DFT results

- H/Si(100)-(2×1) at 1 ML coverage (one H on each dimerized Si), band of the antisymmetric C-H stretch of CH2 bonded to two C (mixed with the antisymmetric C-H stretch of CH2 bonded to C and Si; one mode per cell) at the reacting site after the step Si-H* + Si(nPr)(OMe)3 → Si-Si(nPr)(OMe)2* + MeOH, 1.2 nm² cell: PBEsol (remark: not checked against measurements; the product may have lower forms) per-cell infrared absorption intensity for light polarized normal to the surface 0.9 km/mol
- Ir(111), with a quarter layer of O in fcc hollows (2×2), surface Ir atom (bonded to 9 Ir, and to Cl and W of the adsorbate; 1.2 Å below the adsorbate-free surface's top heavy atom) beside reacted WOCl4 (split into Cl3OW (on Ir and O) and Cl (on Ir)), coverage 0.98 per nm²: RPBE ΔSCF on r2SCAN+rVV10 geometries (remark: its lab check passed, but had no case like this; other products may be lower) Ir 4f7/2 BE (vs. EF, one-point calibration to experiment) 60.46 eV, iridium 4f7/2 core-electron binding energy shift (ΔCEBE) from the same level in the substrate -0.35 eV
- pristine Mo(110) slab, band of the rock of CH3 bonded to N (mixed with the antisymmetric N-C stretch of CH3 bonded to N; the 4th highest in wavenumber of 4 such; one mode per cell) at the reacting site after the step SiMe3(NMe2) → SiMe3* + NMe2*, 1.1 nm² cell: PBEsol (remark: such values missed their lab check in r2SCAN+rVV10; the product may have lower forms) vibrational frequency in the harmonic approximation 993 1/cm
- V_Ga near the interface of Al2O3 on Ga-terminated GaAs(001), 9.0 Å into the GaAs from interface 2, the lower cation-terminated (001) face of GaAs against Al2O3, at a site bonded to 4 As: HSE06 (remark: one site in one model; this method missed its lab check) isotropic 75As hyperfine parameter at the most spin-polarized atom in charge state -2 413.5 MHz
- Ge_1 on clean ZrN(100): transition-state theory on RPBE with r2SCAN+rVV10's prefactor (remark: the same calculation in r2SCAN+rVV10 missed its lab check on barriers; the program warned about an electronic state) jump rate per path along the easiest diffusion direction at 25 °C 8.3e-12 s⁻¹, jump rate per path along the easiest diffusion direction at 100 °C 4.8e-07 s⁻¹, jump rate per path along the easiest diffusion direction at 250 °C 0.13 s⁻¹, jump rate per path along the easiest diffusion direction at 400 °C 130 s⁻¹
- monoclinic ZrO2 (space group No. 14), aluminum–lanthanum defect pair (Al_Zr–La_Zr), charge -1, spin 1/2, about C1 symmetry, nucleus: Zr with 7 O at 2.03 to 2.36 Å, 2.15 Å from the atom with the most spin: DD-PBE0 on HSE06 geometries (remark: this charge is never the stable one; the isotropic part is numerically unsure by about 3 MHz; the isotropic part lacks core polarization) ⁹¹Zr isotropic hyperfine coupling constant 13.5 MHz
- hydroxylated monoclinic HfO2(-111), with 2.3 terminal OH and 2.3 bridging OH per nm², band of the bend of OH bonded to two Hf (mixed with the antisymmetric Hf-O stretch of O bonded to three Hf; the 3rd highest in wavenumber of 4 such; one mode per cell) at the reacting site after the step O-HfCl3* + H2O → O-HfCl2(OH)* + HCl (earlier: HfCl4 binds at O-H and loses Cl as HCl), 1.3 nm² cell: r2SCAN+rVV10 (remark: the product may have lower forms) contribution of the assigned motion to the band 68 %
- acetic acid on clean Nb(110), coverage 0.81 per nm², intact: vdW-DF2 (remark: at best metastable, as a reacted form is lower in r2SCAN+rVV10) min. d(C–Nb), adsorbate C to surface Nb 2.28 Å
- glassy Nb2O5, reaction Nb-O + HF → Nb-F + H-O of one molecule with one Nb-O bond, at one 1.83 Å bond picked as typical, with the attacked Nb bonded to 5 O, and the leaving O to 2 Nb at an angle of 136° to the bond, with the molecule beside it, before it reacts: r2SCAN+rVV10 (remark: a learned potential made the glass) atoms-in-molecules (AIM) charge on the Nb undergoing attack 2.83 e, Bader charge on the leaving O atom -1.10 e, q_Bader(F of the molecule) -0.80 e, QTAIM charge of the transferred H atom 0.75 e
- reaction Ru(hfac)2(CO)2* → Ru(CF3C(O)CC(CF3)O)(hfac)(CO)2* + H* on Ru(0001) precovered with 3.8 CO per nm², 1.59 nm² cell, hfac: hexafluoroacetylacetonate: optB88-vdW//rev-vdW-DF2 (remark: the same calculation in rev-vdW-DF2 missed its lab check on clean surfaces' barriers; the barrier may be too high, as the path starts above the reactants' lowest state) forward activation barrier from the adsorbed reactant 1.12 eV, transition-state energy relative to that on the clean surface, both referenced to the gas phase 0.29 eV
- OsAl (space group No. 221), interstitial phosphorus diffusion, at the highest saddle for diffusion in three dimensions, P next to 3 Al and 6 Os, host Al displaced off the lattice sites: r2SCAN net Bader charge of phosphorus -0.78 e, V_Bader(P) 13.1 Å^3
- GaAlAs2 (space group P-4m2) in which Te replaces 1.56% of the As atoms (3.4×10²⁰ cm⁻³), ordered alloy, periodic array of neutral dopants, at the undoped r2SCAN lattice: r2SCAN (remark: not checked against measurements) spin–orbit coupling (SOC) contribution to the Fermi level position above the conduction band bottom for rigid-band filling of the pure host to the same electron density -0.001 eV